Simulation summary

Mg2RhGa (Fm-3m)
functional: r2SCAN
mean atomic volume: 15.9 Å3/atom

Nb3Mo3Hg (P4/nmm)
functional: r2SCAN
mean atomic volume: 17.5 Å3/atom

La2Th (I4/mmm)
functional: r2SCAN+rVV10
mean atomic volume: 34.4 Å3/atom

Ti8ON7 (Fm-3m)
functional: r2SCAN
mean atomic volume: 9.5 Å3/atom